Simulation summary

Cu2MnGeS4 in I-42m, substitutional Cd impurity at the Cu site, substituted fraction x = 1/8 | optPBE-vdW (remark: doubtful: it includes the strain energy of another functional's geometry) | substitutional energy: 0.1 eV
InGa3As2Sb2 in C2, substitutional Cd impurity at the Ga site (site 2 of 2), substituted fraction x = 1/12 | r2SCAN+SOC (remark: doubtful: it includes the strain energy of another functional's geometry) | substitutional energy: 0.7 eV
LiSr2SiO4F in P21/m, substitutional Na impurity at the Li site, substituted fraction x = 1/4 | HSE06 | substitutional energy: 0.9 eV
PdGeSe3 in C2/m, substitutional I impurity at the Se site (site 1 of 3), substituted fraction x = 1/18 | r2SCAN (remark: doubtful: it includes the strain energy of another functional's geometry) | substitutional energy: 1.1 eV
HgZn6S5Se2 in Cm, substitutional N impurity at the S site (site 1 of 5), substituted fraction x = 1/15 | MACE-MPA-0 (machine-learned potential) | substitutional energy: 2.8 eV
Mg3N2 in Ia-3, Sn substituting for Mg, 1 in 24 | r2SCAN | substitutional energy: 3.7 eV
La2OS2 in Ibam, substitutional As impurity at the O site, substituted fraction x = 1/6 | MACE-MPA-0 (machine-learned potential) | substitutional energy: 7.5 eV
RhPdGa in I4mm, substitutional Cd impurity at the Pd site, substituted fraction x = 1/9 | r2SCAN+rVV10 | substitutional energy: 0.4 eV